DFT results

formula & case & functional & remark & result \\
\hline
OH-terminated amorphous SiO$_2$ (4.1 OH nm⁻²) & tetrakis(tert-butoxo)hafnium adsorbed on a full inhibitor layer of butylphosphonic acid (bound by BuPO3H2 + OH* → PC4H10O3* + H2O; 3.4 per nm²), 1.45 nm² cell & r2SCAN+rVV10 & not checked against measurements; crowded by its periodic images; one patch of a glass that a learned potential made; the slab has a lower form & molecular adsorption energy (negative if bound) -1.07 eV \\
amorphous HfO2 with 6.7 OH per nm² & reaction Mo(C6H6)2 → Mo(C6H6)* + C6H6, 1.19 nm² cell & HSE06-D3(BJ)//r2SCAN+rVV10 & not checked against measurements; its electronic state is in doubt; one patch of a glass that a learned potential made & desorption energy of the gaseous product 0.65 eV \\
bare TiN(100) & bis(ethylcyclopentadienyl)ruthenium adsorbed on a full inhibitor layer of benzotriazole (bound by benzotriazole → C6H4N3* + ½ H2; 5.0 per nm²), less one molecule per cell,, 1.78 nm² cell & transition-state theory on optB88-vdW//r2SCAN+rVV10 & not checked against measurements; with estimated vibrations & Arrhenius activation energy of molecular desorption (250 °C) 0.71 eV; log10 of the rate constant of molecular desorption in s⁻¹ (150 °C) 9.7; log10 of the rate constant of molecular desorption in s⁻¹ (250 °C) 11.4; log10 of the rate constant of molecular desorption in s⁻¹ (350 °C) 12.5 \\
H$_2$* → 2 H* on Si/Ti-terminated Ti$_5$Si$_3$(0001) & - & harmonic transition-state theory on rev-vdW-DF2 & this method missed its lab check on barriers; the program warned about an electronic state; the saddle is mainly another motion than the bond's breaking & log10 of the forward rate constant in s⁻¹ (200 °C) 11.6; log10 of the forward rate constant in s⁻¹ (300 °C) 11.7; log10 of the forward rate constant in s⁻¹ (400 °C) 11.8; log10 of the backward rate constant in s⁻¹ (300 °C, per site at unit coverages) -7.6; log10 of the reaction probability per collision from the gas (300 °C) -0.2 \\